DFT results

formula  system  method  remark  Arrhenius E$_{a}$ for molecular desorption at 250 °C [eV]  base-10 logarithm of the rate constant for desorption of the intact molecule in s⁻¹ at 150 °C  base-10 logarithm of the rate constant for desorption of the intact molecule in s⁻¹ at 250 °C
SiOCH, modeled as methylated amorphous SiO$_{2}$ with 2.8 Si-CH$_{3}$ and 1.4 OH per nm²  tricarbonyl(trimethylenemethane)ruthenium adsorbed on a full inhibitor layer of bis(dimethylamino)dimethylsilane (bound by SiMe2(NMe2)2 + H* → SiC4H12N* + C2H7N; 0.7 per nm²), lateral cell area: 1.45 nm²  transition-state theory on ωB97M-V//r2SCAN+rVV10  not checked against measurements; one patch of a glass that a learned potential made; the slab may have a lower form; with estimated vibrations  0.51  11.4  12.6